Simulation summary

Task: estimate the PBEsol result for the (10-10) surface of D019 trinickel aluminide (8.7 Å thick).
Answer: total magnetic moment per atom 0.12 Bohr magnetons per atom

Task: estimate the r2SCAN result for Ga substituting for Sn in Rh3BSn (I4/mcm) (1 in 6).
Answer: DOS near E_F (about ±0.4 eV) 0.493 states/eV per atom

Q: What does r2SCAN+SOC give for W substituting for Ta in MgTiTa (P4/nmm) (1 in 8)?
A: The DOS near E_F (about ±0.4 eV) is 0.891 states/eV per atom.

Task: estimate the PBEsol result for Nb4Mo8Ir3Rh (Cm, monoclinic).
Answer: formation energy per atom -0.19 eV atom⁻¹

Task: estimate the WC result for Pd substituting for Ni in FeCo4Ni4 (I4/mmm) (1 in 12).
Answer: DOS near E_F (about ±0.4 eV) 1.087 states/eV per atom, spin polarisation in the vicinity of the Fermi level -63.10 %, net spin magnetization integrated over the cell 34.88 μB and maximum local spin moment 2.752 μB

Task: estimate the SCAN result for BiSb6As (R3m, rhombohedral).
Answer: formation energy per atom 0.03 eV atom⁻¹

Task: estimate the r2SCAN result for Zn substituting for Si in orthorhombic beryllium silicon nitride (substitution level 1/8).
Answer: net spin magnetization integrated over the cell 2 μB and maximum local spin moment 0.370 μB

Q: What does optB88-vdW give for WTi2SiC4 (Pm, monoclinic)?
A: The calculated band-gap energy is 0.00 eV.

Q: What does PBEsol give for the (101) surface of Ti2VGe2 (P4/mbm, tetragonal) (10.8 Å thick)?
A: The vacuum work function is 4.08 eV.

Task: estimate the r2SCAN+rVV10 result for a neutral Fr vacancy in FrCuCl3 (C2/c, monoclinic) (supercell size: 30 atoms).
Answer: calculated widest band gap in the vicinity of the Fermi level 3.719 eV and calculated ε(lowest unoccupied) − ε(highest occupied) 0.000 eV

Task: estimate the AM05 result for the (001) surface of PtCuZn3 (C2/c, monoclinic) (4.3 Å thick) (remark: doubtful).
Answer: DOS near E_F (about ±0.2 eV) 0.353 states/eV per atom

Task: estimate the PET-MAD-S 1.6 (machine-learned potential) result for a neutral In-on-Pd antisite (site 1 of 3) in Mg4Pd3In (P4/mmm, tetragonal) (supercell size: 32 atoms, reference: pure elements).
Answer: energy of formation 1.39 eV